MACE-MPA-0 (machine-learned potential) run on tetragonal Nb2Co2Ga (P4/mbm) finished: polycrystalline shear modulus in the Voigt-Reuss-Hill approximation = 59.90 GPa, VRH-averaged elastic modulus E = 163.2 GPa, elastic constant C11 = 263.5 GPa, elastic constant C12 = 153.8 GPa, elastic constant C13 = 178.5 GPa, elastic constant C33 = 234.9 GPa
EAM (force field) run on orthorhombic Mo2Pd3Au3 (Pmmm), 1 + 1 superlattice finished: polycrystalline shear modulus in the Voigt-Reuss-Hill approximation = 31.96 GPa, VRH-averaged elastic modulus E = 89.67 GPa, νH = 0.403, polycrystalline P-wave velocity = 3.754 km s⁻¹, isotropic aggregate VS = 1.513 km s⁻¹, ΘD (elastic) = 200.8 K
MACE-MPA-0 (machine-learned potential) run on ZnCdGa2O5 (R3m), 1 + 1 superlattice finished: polycrystalline shear modulus in the Voigt-Reuss-Hill approximation = 31.38 GPa, VRH-averaged elastic modulus E = 87.54 GPa, elastic constant C11 = 180.7 GPa, elastic constant C12 = 133.1 GPa, elastic constant C13 = 95.76 GPa, elastic constant C33 = 243.1 GPa
SevenNet-0+D3(BJ) (machine-learned potential) run on tetragonal AgGaSeS (P-4m2), 2 + 2 superlattice finished: polycrystalline shear modulus in the Voigt-Reuss-Hill approximation = 14.56 GPa, VRH-averaged elastic modulus E = 40.39 GPa, elastic constant C11 = 88.07 GPa, elastic constant C12 = 32.17 GPa, elastic constant C13 = 53.40 GPa, elastic constant C33 = 87.58 GPa